Simulation summary

When crystalline Zr3WN4 on an a-HfO2 substrate, with 7 O/nm² at the interface is calculated with r2SCAN with HSE06 band edges (remark: a learned potential made the glass; doubtful), the p-SBH is 3.397 eV.

We ran r2SCAN with hybrid band edges on amorphous Zr0.9La0.1O1.95 on 4H-SiC (remark: a learned potential made the glass) and found that its valence band offset (barrier for holes) is 2.153 eV.